Computed values

cubic Ag (space group Fm-3m, no. 225), N bound to a monovacancy, N at a site neighboring 5 Ag by r²SCAN+rVV10 on rescaled r²SCAN geometries (remark: not checked against measurements; a site further from the vacancy may bind it more) -> Eb of interstitial N to the vacancy (no ZPE, Eb > 0 for attraction) 0.11 eV, zero-point-corrected vacancy binding energy E_bind of interstitial N (ZPE from r2SCAN, positive when binding is favorable) 0.12 eV
cubic PtAl2 (space group Fm-3m, no. 225), N at a vacancy trap on the Pt sublattice, N at a site neighboring 4 Al by RPBE on rescaled r²SCAN geometries (remark: not checked against measurements; the lowest interstitial has a host atom off its site, which may take a high barrier to reach; in the undisturbed crystal it would dissolve less, bind to vacancies much more strongly and perhaps move faster) -> Eb of interstitial N to the vacancy (no ZPE, Eb > 0 for attraction) 1.73 eV, zero-point-corrected vacancy binding energy E_bind of interstitial N (ZPE from r2SCAN, positive when binding is favorable) 1.73 eV